Computed values

With DFT (LDA), we obtain for HfSnSe4 (P2/m) (remark: doubtful: it includes the strain energy of another functional's geometry) an enthalpy of formation of -0.77 eV atom⁻¹. With PET-OMAD-S (machine-learned potential), we obtain for trigonal GeSi5 (P3m1) an enthalpy of formation of 0.01 eV atom⁻¹. Calculations on SiC (P-6m2) with SevenNet-0 (machine-learned potential) (remark: doubtful: it includes the strain energy of another functional's geometry) yield an enthalpy of formation of 0.45 eV atom⁻¹. As measured, SiC (phase not stated) has a formation enthalpy of -65.3 kJ/mol (298 K). With DFT-r2SCAN, we obtain for cubic Sc4Al3Ru intermetallic (Im-3m) an enthalpy of formation of -0.56 eV atom⁻¹. With TPSS, we obtain for orthorhombic Pd4Ni2Ge3 (palladium nickel germanide) (Amm2) (remark: doubtful: it includes the strain energy of another functional's geometry) an enthalpy of formation of -0.49 eV atom⁻¹. Calculations on trigonal InVC2 (indium vanadium carbide) (P3m1) with SevenNet-l3i5 (machine-learned potential) yield an enthalpy of formation of 0.61 eV atom⁻¹. Calculations on orthorhombic Co2PtNi intermetallic (Pmmm) with SevenNet-0 (machine-learned potential) yield an enthalpy of formation of -0.01 eV atom⁻¹. Calculations on Co3Ni2Si10 (C2/m) with DFT-PBEsol yield an enthalpy of formation of -0.57 eV atom⁻¹. Calculations on monoclinic Mo3WS6Se2 (Pm) with DFT (LDA) (remark: doubtful: it includes the strain energy of another functional's geometry) yield an enthalpy of formation of -0.97 eV atom⁻¹. Calculations on orthorhombic ZnGeN2 (Pna2_1) with DFT-PBEsol (remark: doubtful: it includes the strain energy of another functional's geometry) yield an enthalpy of formation of -0.32 eV atom⁻¹. With PET-MAD-S 1.6+D3(BJ) (machine-learned potential), we obtain for tetragonal In5As4Sb (I-4m2) an enthalpy of formation of -0.32 eV atom⁻¹. Calculations on orthorhombic CdIrO3 (cadmium iridium oxide) (Cmcm) with MACE-MPA-0 (machine-learned potential) yield an enthalpy of formation of -0.94 eV atom⁻¹.